Simulation summary

HfO2 (space group Pca21), Co on Hf's site by r2SCAN with HSE06 band edges (remark: this method missed its lab check on levels) => ZPL (e⁻ capture at q = -1) 3.81 eV, reorganization energy for electron capture by the q = -1 defect 1.10 eV, average phonon energy ⟨ħω⟩ for electron trapping at a defect of charge -1 64 meV, Huang–Rhys factor (lower bound) for electron capture in the -1 charge state 17.2, classical barrier for electron capture by multiphonon emission at a center of charge -1 1.66 eV, full width at half maximum of the emission band at room temperature for electron capture at charge -1 0.68 eV
InAl3P4 (space group P-43m), Bi on In's site, an ordered alloy by r2SCAN with HSE06 band edges => ZPL (h⁺ capture at q = 0) 1.26 eV, Franck-Condon shift d_FC for capture of a hole by a center of charge 0 0.18 eV, average phonon energy ⟨ħω⟩ for hole trapping at a defect of charge 0 40 meV, S (Huang–Rhys, lower bound) for h⁺ capture at q = 0 4.5, classical hole capture barrier (q = 0) 1.61 eV, emission FWHM at room temperature for hole capture in charge state 0 0.25 eV
zinc-blende AlP (space group F-43m), Au on Al's site by DD-RSH-CAM => ZPL (e⁻ capture at q = 0) 1.37 eV, reorganization energy for electron capture by the q = 0 defect 0.22 eV, average phonon energy ⟨ħω⟩ for electron trapping at a defect of charge 0 41 meV, Huang–Rhys factor (lower bound) for electron capture in the 0 charge state 5.4, classical barrier for electron capture by multiphonon emission at a center of charge 0 1.49 eV, peak photon energy emitted if electron capture by the 0 charge state is radiative 1.15 eV
Zn2SnO4 (space group P4_122), Ba_Sn by DD-RSH-CAM => ZPL (h⁺ capture at q = -1) 2.63 eV, Franck-Condon shift d_FC for capture of a hole by a center of charge -1 1.11 eV, average phonon energy ⟨ħω⟩ for hole trapping at a defect of charge -1 46 meV, S (Huang–Rhys, lower bound) for h⁺ capture at q = -1 24.0, classical hole capture barrier (q = -1) 0.52 eV, vertical emission energy for radiative hole capture by the -1 state 1.52 eV
tetragonal BaTiO3 (space group P4mm), Gd_Ba by DD-RSH-CAM (remark: the perfect host is probably unstable at 0 K; this method missed its lab check on levels) => ZPL (h⁺ capture at q = 0) 3.67 eV, Franck-Condon shift d_FC for capture of a hole by a center of charge 0 1.07 eV, average phonon energy ⟨ħω⟩ for hole trapping at a defect of charge 0 84 meV, S (Huang–Rhys, lower bound) for h⁺ capture at q = 0 12.7, classical hole capture barrier (q = 0) 1.57 eV, vertical emission energy for radiative hole capture by the 0 state 2.59 eV
GeSi3 (space group P-4m2), Ce on Ge's site, an ordered alloy by r2SCAN with HSE06 band edges (remark: a charge may not be stable; this method missed its lab check on levels) => ZPL (h⁺ capture at q = 0) 0.47 eV, Franck-Condon shift d_FC for capture of a hole by a center of charge 0 0.19 eV, average phonon energy ⟨ħω⟩ for hole trapping at a defect of charge 0 19 meV, S (Huang–Rhys, lower bound) for h⁺ capture at q = 0 9.9, classical hole capture barrier (q = 0) 0.10 eV, emission FWHM at room temperature for hole capture in charge state 0 0.24 eV
α-MoTe2, Gd_Mo by HSE (remark: the carriers may be the host's own; not checked against measurements) => ZPL (e⁻ capture at q = 0) 0.82 eV, reorganization energy for electron capture by the q = 0 defect 0.08 eV, peak photon energy emitted if electron capture by the 0 charge state is radiative 0.74 eV, full width at half maximum of the emission band at room temperature for electron capture at charge 0 0.15 eV
Al4Sb3As (space group P-43m), Sn on As's site, an ordered alloy by HSE (remark: not checked against measurements) => ZPL (e⁻ capture at q = 0) 1.14 eV
ordered Mg0.5Zn0.5O (space group Pmc2_1), Ag_Zn, ordered alloy by HSE => ZPL (e⁻ capture at q = 0) 2.11 eV, reorganization energy for electron capture by the q = 0 defect 0.96 eV, average phonon energy ⟨ħω⟩ for electron trapping at a defect of charge 0 63 meV, Huang–Rhys factor (lower bound) for electron capture in the 0 charge state 15.2, classical barrier for electron capture by multiphonon emission at a center of charge 0 0.34 eV, peak photon energy emitted if electron capture by the 0 charge state is radiative 1.15 eV
ordered ZnSe0.25S0.75 (space group P-43m), P_S, ordered alloy by DD-RSH-CAM (remark: this method missed its lab check on levels) => ZPL (e⁻ capture at q = 0) 2.52 eV, reorganization energy for electron capture by the q = 0 defect 0.53 eV, average phonon energy ⟨ħω⟩ for electron trapping at a defect of charge 0 27 meV, Huang–Rhys factor (lower bound) for electron capture in the 0 charge state 19.5, classical barrier for electron capture by multiphonon emission at a center of charge 0 1.84 eV, peak photon energy emitted if electron capture by the 0 charge state is radiative 1.98 eV
HfZrO4 (space group Cmmm), Pd on Hf's site by HSE (remark: a charge may not be stable) => ZPL (e⁻ capture at q = -1) 2.88 eV, reorganization energy for electron capture by the q = -1 defect 1.31 eV, average phonon energy ⟨ħω⟩ for electron trapping at a defect of charge -1 74 meV, Huang–Rhys factor (lower bound) for electron capture in the -1 charge state 17.6, classical barrier for electron capture by multiphonon emission at a center of charge -1 0.47 eV, peak photon energy emitted if electron capture by the -1 charge state is radiative 1.57 eV
luzonite-type Ga0.75Al0.25As, N_i, ordered alloy by HSE (remark: a lower state may be missing; this method missed its lab check on levels) => ZPL (e⁻ capture at q = 0) 0.86 eV, reorganization energy for electron capture by the q = 0 defect 0.54 eV, average phonon energy ⟨ħω⟩ for electron trapping at a defect of charge 0 29 meV, Huang–Rhys factor (lower bound) for electron capture in the 0 charge state 18.5, classical barrier for electron capture by multiphonon emission at a center of charge 0 0.05 eV
HfSiO4 (space group I4_1/amd), Au_i by r2SCAN with HSE06 band edges (remark: a lower state may be missing; the carriers may be the host's own) => ZPL (h⁺ capture at q = -1) 4.01 eV, Franck-Condon shift d_FC for capture of a hole by a center of charge -1 1.66 eV, average phonon energy ⟨ħω⟩ for hole trapping at a defect of charge -1 48 meV, classical hole capture barrier (q = -1) 0.83 eV, emission FWHM at room temperature for hole capture in charge state -1 0.78 eV
ordered Ga0.25Al0.75P (space group P-43m), Si_P, ordered alloy by r2SCAN with HSE06 band edges (remark: this method missed its lab check on levels) => ZPL (e⁻ capture at q = 0) 1.57 eV, reorganization energy for electron capture by the q = 0 defect 0.27 eV, average phonon energy ⟨ħω⟩ for electron trapping at a defect of charge 0 43 meV, Huang–Rhys factor (lower bound) for electron capture in the 0 charge state 6.2, classical barrier for electron capture by multiphonon emission at a center of charge 0 1.55 eV, full width at half maximum of the emission band at room temperature for electron capture at charge 0 0.31 eV
ZrSiO4 (space group I41/amd), B on Si's site by r2SCAN with HSE06 band edges + a polaron self-interaction correction (remark: a charge may not be stable; this method missed its lab check on levels) => ZPL (e⁻ capture at q = 0) 5.00 eV, reorganization energy for electron capture by the q = 0 defect 1.23 eV, average phonon energy ⟨ħω⟩ for electron trapping at a defect of charge 0 75 meV, Huang–Rhys factor (lower bound) for electron capture in the 0 charge state 16.4, classical barrier for electron capture by multiphonon emission at a center of charge 0 2.90 eV, full width at half maximum of the emission band at room temperature for electron capture at charge 0 0.75 eV
orthorhombic Ta3N5, Sc_Ta, at the 4c position, 6 × N at ⟨d⟩ = 2.08 Å by r2SCAN with HSE06 band edges => ZPL (h⁺ capture at q = +1) 1.21 eV, Franck-Condon shift d_FC for capture of a hole by a center of charge +1 0.75 eV, classical hole capture barrier (q = +1) 0.07 eV
cubic BAs (space group F-43m), interstitial Mn by r2SCAN with HSE06 band edges (remark: a lower state may be missing) => ZPL (e⁻ capture at q = +1) 1.00 eV, reorganization energy for electron capture by the q = +1 defect 0.07 eV, full width at half maximum of the emission band at room temperature for electron capture at charge +1 0.14 eV
gamma-InSe, Fe_i by r2SCAN+rVV10 with HSE06 band edges (remark: a lower state may be missing) => ZPL (e⁻ capture at q = +2) 0.76 eV, reorganization energy for electron capture by the q = +2 defect 0.09 eV, full width at half maximum of the emission band at room temperature for electron capture at charge +2 0.16 eV
ordered Ga0.125Al0.875N (space group Cm), Re_Ga, ordered alloy by r2SCAN with HSE06 band edges => ZPL (e⁻ capture at q = +2) 2.81 eV, reorganization energy for electron capture by the q = +2 defect 0.65 eV, average phonon energy ⟨ħω⟩ for electron trapping at a defect of charge +2 81 meV, Huang–Rhys factor (lower bound) for electron capture in the +2 charge state 8.0, classical barrier for electron capture by multiphonon emission at a center of charge +2 1.79 eV, full width at half maximum of the emission band at room temperature for electron capture at charge +2 0.56 eV
ordered Mg0.75Cd0.25Te (space group P-43m), Nb_Cd, ordered alloy by HSE => ZPL (h⁺ capture at q = 0) 1.85 eV, Franck-Condon shift d_FC for capture of a hole by a center of charge 0 0.29 eV, average phonon energy ⟨ħω⟩ for hole trapping at a defect of charge 0 24 meV, S (Huang–Rhys, lower bound) for h⁺ capture at q = 0 12.0, classical hole capture barrier (q = 0) 2.07 eV, vertical emission energy for radiative hole capture by the 0 state 1.56 eV
MgZn3Se4 (space group P-43m), P on Mg's site, an ordered alloy by r2SCAN with HSE06 band edges => ZPL (h⁺ capture at q = 0) 1.74 eV, Franck-Condon shift d_FC for capture of a hole by a center of charge 0 0.95 eV, average phonon energy ⟨ħω⟩ for hole trapping at a defect of charge 0 16 meV, S (Huang–Rhys, lower bound) for h⁺ capture at q = 0 58.8, classical hole capture barrier (q = 0) 0.17 eV, emission FWHM at room temperature for hole capture in charge state 0 0.53 eV
ordered Ga0.75Al0.25P (space group P-43m), Au_Al, ordered alloy by r2SCAN with HSE06 band edges => ZPL (h⁺ capture at q = -2) 1.23 eV, Franck-Condon shift d_FC for capture of a hole by a center of charge -2 0.16 eV, average phonon energy ⟨ħω⟩ for hole trapping at a defect of charge -2 28 meV, S (Huang–Rhys, lower bound) for h⁺ capture at q = -2 5.6, classical hole capture barrier (q = -2) 1.80 eV, emission FWHM at room temperature for hole capture in charge state -2 0.22 eV
ordered In0.25Al0.75As (space group P-43m), Mo_i, ordered alloy by DD-RSH-CAM (remark: a lower state may be missing; this method missed its lab check on levels) => ZPL (h⁺ capture at q = 0) 1.16 eV, Franck-Condon shift d_FC for capture of a hole by a center of charge 0 0.17 eV, average phonon energy ⟨ħω⟩ for hole trapping at a defect of charge 0 34 meV, S (Huang–Rhys, lower bound) for h⁺ capture at q = 0 4.9, classical hole capture barrier (q = 0) 1.45 eV, vertical emission energy for radiative hole capture by the 0 state 0.99 eV
ordered In0.125Al0.875N (space group Cm), Nb_Al, ordered alloy, Wyckoff position 4b, coordinated by 4 N at an average distance of 1.90 Å by HSE => ZPL (h⁺ capture at q = +1) 2.56 eV, Franck-Condon shift d_FC for capture of a hole by a center of charge +1 0.76 eV, average phonon energy ⟨ħω⟩ for hole trapping at a defect of charge +1 87 meV, S (Huang–Rhys, lower bound) for h⁺ capture at q = +1 8.8, classical hole capture barrier (q = +1) 1.06 eV, vertical emission energy for radiative hole capture by the +1 state 1.80 eV
rhombohedral YOF, Se_O by HSE (remark: a charge may not be stable; the carriers may be the host's own) => ZPL (h⁺ capture at q = -1) 5.96 eV, Franck-Condon shift d_FC for capture of a hole by a center of charge -1 1.13 eV, average phonon energy ⟨ħω⟩ for hole trapping at a defect of charge -1 57 meV, S (Huang–Rhys, lower bound) for h⁺ capture at q = -1 19.7, classical hole capture barrier (q = -1) 5.19 eV, vertical emission energy for radiative hole capture by the -1 state 4.84 eV